CrNi5Cu2 (space group I4/mmm) by r2SCAN -> bulk modulus 194 GPa
PtBr2 (platinum dibromide) (space group Pa-3), same cell size and shape as PdBr2 by LDA -> bulk modulus 108 GPa
Y4AsN2Se (space group P2/m) by HSE06 -> bulk modulus 117 GPa
CoNi2Al8 (space group P-1) by r2SCAN -> bulk modulus 100 GPa
GaTaO4 (gallium tantalate) (space group Imm2) by PBEsol -> bulk modulus 213 GPa
ordered InP0.875Sb0.125 (space group P-4m2) by PBEsol -> bulk modulus 63 GPa
Ir2Co3 (space group I4/mmm) by PET-OMat-S (machine-learned potential) -> bulk modulus 223 GPa
RbNiF6 (space group R-3m) by SevenNet-l3i5 (machine-learned potential) -> bulk modulus 32 GPa
VAl2 (space group I4/mmm) by PBEsol (remark: not the ground state) -> bulk modulus 123 GPa
LiAuH2 (space group R-3m) by PBEsol -> bulk modulus 50 GPa
Ti3TaCo4Ge4 (space group Pmm2) by MACE-MPA-0 (machine-learned potential) -> bulk modulus 146 GPa
Zn2GaAl3O8 (space group Cm) by MACE-MPA-0 (machine-learned potential) -> bulk modulus 184 GPa